Calculated properties

Within HSE06 on r²SCAN geometries, the recoil ejection of N from the surface of pristine GaN(10-10) (kick 50° from the outward normal at a random open azimuth to the N atom, which has 3 N-Ga bonds to the surface and is outermost, 0.99 nm² cell at 0 K) (remark: not checked against measurements) is found to have an unrelaxed removal energy of neutral N (all atoms fixed) of 6.98 eV.
Tricarbonyl(2,3-dimethylbutadiene)ruthenium adsorbed on a full inhibitor layer of acetic acid (bound by AcOH → C2H3O2* + ½ H2; 7.6 per nm²) on bare (0001) face of ruthenium (1.57 nm² cell) was studied in r²SCAN+rVV10, where its shortest H···H distance between the molecule and an inhibitor equals 2.25 Å, its elevation of the precursor's Ru above the highest non-hydrogen atom of the undisturbed layer equals 4.2 Å and its net molecular charge in the adsorbed state (Bader partitioning) equals -0.01 e.
the electron-induced dipolar dissociation of gaseous CHF<sub>2</sub>CHF into H⁻ and CHF<sub>2</sub>CF⁺ (parent molecule: 1,2,2-trifluoroethyl radical) was studied in CCSD(T)//ωB97X-D3(BJ) (remark: not checked against measurements), where its thermochemical threshold at 0 K equals 13.40 eV.
Within rev-vdW-DF2, BH<sub>2</sub>N(CH<sub>3</sub>)<sub>2</sub>* → BHN(CH<sub>3</sub>)<sub>2</sub>* + H* on Mo(111) is found to have a B–H distance in the transition state, breaking bond of 1.75 Å, a ν<sub>imag</sub> of the transition state (magnitude, slab frozen) of 626 cm^-1, a Q<sub>ads</sub>^TS (Bader, net) of -0.76 e and a ΔZPE‡ (forward) of -0.08 eV.
the 8-formula-unit perovskite SrTiO<sub>3</sub> cell containing 2 Y in place of Ti and 1 vacant O site (lowest arrangement found, stress-free, space group P1) was studied in r²SCAN+rVV10 (remark: not checked against measurements), where its normalized projection of the VBM onto O atoms equals 0.96, its normalized projection of the CBM onto Ti atoms equals 0.83, its normalized projection of the CBM onto O atoms equals 0.09 and its normalized projection of the CBM onto Y atoms equals 0.05.
Within PBEsol ΔSCF on HSE06 geometries, a Ga atom (bonded to 3 O at 1.81 to 1.90 Å and 1 N at 2.03 Å; 5.4 Å from the defect's centre; 1.2 Å into the amorphous SiO2 from the interface at the N face (000-1) of GaN) at interstitial H (charge +1; 2.4 Å into the amorphous SiO2 from the interface at the N face (000-1) of GaN) in a stack of polar-oriented GaN with SiO<sub>2</sub> overlayers (remark: atoms' shifts narrowly missed their lab check; one small model of the interface; includes this model's interface dipole) is found to have a Ga 2p binding energy shift referenced to the average in the interior of defect-free GaN of 0.84 eV, an initial-state contribution to the Ga 2p core-level shift relative to the mean line position inside defect-free GaN of 0.01 eV and a contribution of final-state effects to the gallium 2p XPS peak shift from the mean position inside the GaN without the defect of 0.83 eV.
Within B2GP-PLYP-D3(BJ)//ωB97X-D3(BJ), the gas-phase dissociative electron attachment e⁻ + Et2S2 → CH3CH2SS⁻ + C2H5 (parent molecule: diethyl disulfide) (remark: not checked against measurements) is found to have a thermochemical threshold at 0 K of 0.72 eV.
Within r2SCAN, oxygen vacancy in low-density amorphous InGaZnO<sub>4</sub> (4.75 g/cm³) (mean over O sites bonded to 1 In + 2 Ga + 1 Zn) (remark: a learned potential made the glass; not checked against measurements) is found to have an energy relative to the average O site, charge +2 of -0.01 eV.
Ti-doped polar orthorhombic HfO<sub>2</sub> (Pca2₁) with Ti on 18.8% of cation sites (stress-free, one quasi-random Hf26Ti6O64 cell, single domain, axis 1 the long one and 3 along the polarization as counted from fluorite) was studied in LDA (remark: not checked against measurements), where its stiffness coefficient C44 equals 88 GPa, its stiffness coefficient C55 equals 89 GPa and its stiffness coefficient C66 equals 136 GPa.
Substitutional As on the Ga site at the As-core 90° Shockley partial in GaAs (gallium monoarsenide) (F-43m, cubic) (Burgers vector 1/6⟨112⟩, line along ⟨110⟩, glide plane (111), core structure: glide set, with the double-period reconstruction, one defect per 16.0 Å of line) was studied in r2SCAN (remark: not checked against measurements; includes the potential of a charged line, which depends on the cell), where its core-site defect level (0/-1) above bulk E<sub>v</sub> equals 0.33 eV and its core-site defect level (-1/-2) above bulk E<sub>v</sub> equals 0.42 eV.
An In atom (bonded to 6 O; 2.78 Å from the defect) at interstitial H (charge +1; as a hydroxyl; nearest metals Zn at 2.3 Å, Zn at 2.6 Å, Zn at 2.7 Å, In at 2.8 Å and In at 2.8 Å) in amorphous phase of In-Ga-Zn-O with 4:2:3 cation stoichiometry was studied in r2SCAN (remark: not checked against measurements; a learned potential made the glass; without the cell's charged background, about 0.2 eV higher per unit of positive charge; with the core hole its sign may differ), where its initial-state chemical shift of the In 1s binding energy from its mean in the defect-free film equals 0.21 eV and its initial-state chemical shift of the In 1s XPS binding energy from the same atom's defect-free value equals 0.38 eV.
The reaction Cl* + H* → HCl(g) (recombinative desorption) at the two atoms of one dimer (Ge-Cl and Ge-H) on H-precovered Si<sub>0.75</sub>Ge<sub>0.25</sub>(001)-(2×1), reaction site excepted, under −1.0% epitaxial strain to match Si (2.36 nm² cell) was studied in r²SCAN+rVV10 (remark: one random arrangement of the alloy), where its TS distance between the Cl and H atoms that become bonded equals 1.38 Å, its d(Ge–H) at the TS (bond cleaved) equals 2.20 Å, its d(Ge–Cl) at the TS (bond cleaved) equals 2.69 Å and its lower bound on the size of the imaginary frequency along the reaction coordinate at the TS equals 76 cm^-1.
Be on Pb's site in PbZrO3 (Pbam) (on the 4g site with 4 O neighbours at a mean 2.50 Å) was studied in DD-RSH-CAM (remark: this charge state isn't settled), where its shortest Be–O separation, defect charge +2 equals 1.52 Å, its Be dopant offset from the lattice site at q = +2 equals 1.87 Å, its shortest Be–O separation, defect charge 0 equals 1.54 Å, its Be dopant offset from the lattice site at q = 0 equals 1.40 Å, its shortest Be–O separation, defect charge -2 equals 1.53 Å and its Be dopant offset from the lattice site at q = -2 equals 1.56 Å.
half-Heusler ZnNiSb (r2SCAN structure) was studied in PBEsol + Boltzmann transport with a constant mean free path (remark: the same calculation in r2SCAN missed its lab check), where its normal Hall coefficient at 295 K (low field, negative for n-type conduction) equals 1.82 ×10⁻¹⁰ m³/C.
Within CCSD(T)//ωB97X-D3(BJ), the loss of CN from CF<sub>3</sub>CN to give CF<sub>3</sub> in the gas phase (parent molecule: trifluoroacetonitrile) (remark: not checked against measurements) is found to have a bond dissociation energy D_0 of 4.81 eV.
Within HSE06-D3(BJ)//r²SCAN+rVV10, SiH3Cl adsorbed on bare Ge(100), with buckled dimers (p(2×2)) (1.28 nm² cell) (remark: not checked against measurements) is found to have a molecular adsorption energy, E(surface + molecule) − E(surface) − E(molecule) of -0.57 eV.
Within PBEsol, the band of the bend of OH bonded to Si (the highest in wavenumber of 4 such; one mode per cell) at the reacting site before the step O-H* + Hf(NEtMe)4 → O-Hf(NEtMe)3* + HNEtMe on amorphous SiO<sub>2</sub> surface with 4.1 OH groups per nm² (1.5 nm² cell) (remark: not checked against measurements; one small patch, and a learned potential made the glass) is found to have an IR intensity per cell with the field normal to the surface of 21 km/mol.
Within r²SCAN+rVV10, one Ar atom in OSG (SiCOH) with two methyl groups per three Si atoms (modeled as Si<sub>27</sub>C<sub>18</sub>O<sub>45</sub>H<sub>54</sub>) (at one cell's lowest site, centred 3.14 Å from the nearest atom of the undisturbed glass, closest contact Ar to H 3.19 Å) (remark: not checked against measurements; the glass is a bond-switching model) is found to have a dissolution energy (referenced to the free gas, negative if favorable) of -0.24 eV and a ΔZPE of dissolution of 0.01 eV.
Within rev-vdW-DF2, CH3N(CH3)CHCH2 adsorbed on Al/Ni-terminated NiAl(110) is found to have a ΔZPE of adsorption of 0.04 eV, a q<sub>Bader</sub>(ads) of -0.38 e, a work-function difference between the surface with and without the adsorbate, one adsorbate per 0.94 nm² of -1.31 eV and a wavenumber of the stiffest harmonic adsorbate mode of 3096 cm^-1.
the elementary step CH<sub>3</sub>NH<sub>2</sub>* + * → CH<sub>3</sub>NH* + H* on Al<sub>3</sub>Ta(110) with Al termination was studied in RPBE//rev-vdW-DF2 (remark: not checked against measurements), where its reaction energy with each species adsorbed separately equals -0.07 eV.
Within r²SCAN+rVV10, the reaction HI(g) → I(surface) + 1/2 H2(g) on I adsorbed on clean Cu(111), coverage 6.1 nm⁻² (0.66 nm² cell) (remark: this method missed its lab check) is found to have a mean ΔE<sub>rxn</sub> from zero up to this coverage of -2.02 eV.
N occupying the oxygen site in amorphous 1:2:1 In-Ga-Zn oxide (at an O site originally bonded to Ga at 1.82 Å, Ga at 1.87 Å, In at 2.08 Å) was studied in DD-PBE0 (remark: a learned potential made the glass; not checked against measurements, and a related check on crystals missed; a single hole may be bound too weakly; one site in one model), where its U_eff equals 1.11 eV.
an isolated pair of neutral Ag and Os atoms (lowest electronic state found, head-on collision, by centre-of-mass energy) was studied in scalar-relativistic Hartree-Fock (remark: not checked against measurements; lacks spin-orbit coupling, which matters here), where its minimum interatomic separation R<sub>min</sub> in a collision at 1 eV equals 2.304 Å, its minimum interatomic separation R<sub>min</sub> in a collision at 3 eV equals 2.085 Å, its minimum interatomic separation R<sub>min</sub> in a collision at 10 eV equals 1.794 Å, its minimum interatomic separation R<sub>min</sub> in a collision at 30 eV equals 1.516 Å and its minimum interatomic separation R<sub>min</sub> in a collision at 100 eV equals 1.215 Å.
an isolated neutral S–Pb atom pair (lowest electronic state found, relative to the separate atoms) was studied in scalar-relativistic Hartree-Fock (remark: not checked against measurements), where its interatomic potential at 0.3 Å equals 7728.1 eV, its interatomic potential at 0.35 Å equals 5227.7 eV, its interatomic potential at 0.4 Å equals 3647.0 eV, its interatomic potential at 0.45 Å equals 2601.3 eV, its interatomic potential at 0.5 Å equals 1900.8 eV and its interatomic potential at 0.6 Å equals 1084.7 eV.